| compound | case | functional | defect formation energy at mid-gap under the most favorable growth conditions [eV] | interstitial formation energy at mid-gap (elemental reference) [eV] |
|---|---|---|---|---|
| ν-DyBO3 | lithium interstitial (Li_i) | the study of a defect (r2SCAN, against HSE06's band edges) | 0.27 | -0.68 |